Computed values

Calculations on Sr8Ca18HgO27 (R-3m) with DFT (r2SCAN) yield a ρ of 4.28 g/cm3, an energy relative to competing phases of 34 meV per atom and a cohesive energy per atom of 5.41 eV atom⁻¹.
Calculations on La3SbI3 (I4132) with DFT (r2SCAN) yield a ρ of 5.60 g/cm3, an energy relative to competing phases of -2 meV per atom, a cohesive energy per atom of 4.14 eV atom⁻¹ and a N(EF) of 0.58 per eV per atom.
Calculations on Cu2HgGeSeS3 (Cm) with DFT (r2SCAN) yield a ρ of 5.78 g/cm3, an energy relative to competing phases of 25 meV per atom and a cohesive energy per atom of 3.29 eV atom⁻¹.
Calculations on MgIn2GeN4 (Pc) with DFT (r2SCAN) yield a ρ of 5.86 g/cm3, an energy relative to competing phases of 12 meV per atom and a cohesive energy per atom of 4.09 eV atom⁻¹.
With DFT (r2SCAN), we obtain for Y4Bi2O (I4/mmm) a ρ of 7.35 g/cm3, an energy relative to competing phases of 129 meV per atom, a cohesive energy per atom of 4.87 eV atom⁻¹ and a N(EF) of 0.41 per eV per atom.
With DFT (LDA), we obtain for Mg2Ag5Al (Pbam) a ρ of 7.90 g/cm3, an energy relative to competing phases of 3 meV per atom and a N(EF) of 0.26 per eV per atom.
With DFT (r2SCAN), we obtain for Sr6P3N (R-3) a ρ of 3.31 g/cm3, an energy relative to competing phases of 39 meV per atom and a cohesive energy per atom of 3.68 eV atom⁻¹.
With DFT (r2SCAN), we obtain for strontium hexafluorozirconate (Cmme) a ρ of 4.42 g/cm3, an energy relative to competing phases of -9 meV per atom and a cohesive energy per atom of 5.74 eV atom⁻¹.
Calculations on ScHf2N3 (P-3m1) with DFT (r2SCAN) yield a ρ of 10.68 g/cm3, a cohesive energy per atom of 7.22 eV atom⁻¹ and a N(EF) of 0.242 per eV per atom.
With DFT (r2SCAN), we obtain for calcium indium sulfide (Imma) a ρ of 3.90 g/cm3, an energy relative to competing phases of 45 meV per atom and a cohesive energy per atom of 3.88 eV atom⁻¹. Experiment gives CaIn2S4 (spinel, Fd-3m) a density of 4.198 g/cm³ (X-ray density).
Calculations on Ti30V6C36O (Cm) (spin polarization neglected) with DFT (r2SCAN) yield a ρ of 5.05 g/cm3, a cohesive energy per atom of 7.02 eV atom⁻¹ and a N(EF) of 0.26 per eV per atom.
Calculations on CaTe (F-43m) with r2SCAN+rVV10 yield a ρ of 3.19 g/cm3 and a cohesive energy per atom of 3.96 eV atom⁻¹. In the lab, CaTe (B1, Fm-3m) shows a density of 4.33 g/cm³. In the lab, CaTe (Fm-3m) shows a cohesive energy of 662 kJ/mol (heats of formation).